rev-vdW-DF2 run on Nb filling a single Ni vacancy 4.4 Å beneath the δ-Ni2Si(100) surface with Ni termination, lattice constants ordered b < a < c finished: z(Nb) − z(top atoms of clean surface) = -4.17 Å, Δr(Nb) relative to the lattice site = 0.24 Å, nearest-neighbor Nb–Si distance = 2.55 Å, nearest-neighbor Nb–Ni distance = 2.59 Å, partial charge on Nb from Bader analysis = 0.98 e, largest host-lattice atomic displacement u_max = 0.38 Å